Simulation summary

r2SCAN+U run on Fe4O5(OH)3 (space group No. 1) finished: volumetric mass density = 3.95 g/cm^3, decomposition energy (negative if stable) = 84 meV/atom
r2SCAN run on Mn2PbSb (space group No. 187) finished: volumetric mass density = 8.16 g/cm^3, decomposition energy (negative if stable) = 55 meV/atom, atomization energy per atom = 3.03 eV per atom, DOS at the Fermi level = 0.38 per eV per atom
r2SCAN+U run on Ca2CoFeO6 (space group P21/c) finished: volumetric mass density = 4.55 g/cm^3, DOS at the Fermi level = 0.01 per eV per atom
r2SCAN+U run on Mn4F15 (space group No. 1) finished: volumetric mass density = 3.55 g/cm^3, decomposition energy (negative if stable) = 43 meV/atom
PBE run on PbSe (space group P4/nmm) finished: volumetric mass density = 7.87 g/cm^3, decomposition energy (negative if stable) = 172 meV/atom, atomization energy per atom = 3.18 eV per atom; vs lab value: PbSe (Fm-3m): cohesive energy = 523 kJ/mol (heats of formation); PbSe (clausthalite, cubic, Fm-3m): density = 8.1 g/cm³ (single crystal)
r2SCAN run on ZrBe5 (space group No. 191) finished: volumetric mass density = 3.63 g/cm^3, decomposition energy (negative if stable) = -24 meV/atom, atomization energy per atom = 4.38 eV per atom, DOS at the Fermi level = 0.27 per eV per atom; vs lab value: density = 3.598 g/cm³ (X-ray density)
r2SCAN run on MgMnCu4H (space group F-43m) finished: volumetric mass density = 6.33 g/cm^3, decomposition energy (negative if stable) = 141 meV/atom, atomization energy per atom = 3.24 eV per atom, DOS at the Fermi level = 0.27 per eV per atom
r2SCAN+rVV10 run on Li6Co3I14 (space group P-1) finished: volumetric mass density = 4.91 g/cm^3, decomposition energy (negative if stable) = 41 meV/atom, atomization energy per atom = 2.72 eV per atom
r2SCAN+rVV10 run on ZrMoI7 (space group No. 8) finished: volumetric mass density = 5.04 g/cm^3, atomization energy per atom = 3.18 eV per atom
r2SCAN run on MnCrSe2 (space group C2/m) finished: volumetric mass density = 5.56 g/cm^3, decomposition energy (negative if stable) = 56 meV/atom, atomization energy per atom = 3.73 eV per atom
r2SCAN run on YbIrGe (space group No. 129) finished: volumetric mass density = 12.48 g/cm^3, decomposition energy (negative if stable) = 61 meV/atom, atomization energy per atom = 5.16 eV per atom, DOS at the Fermi level = 0.77 per eV per atom
r2SCAN run on LiBe6 (space group No. 187) finished: volumetric mass density = 1.65 g/cm^3, atomization energy per atom = 3.41 eV per atom, DOS at the Fermi level = 0.169 per eV per atom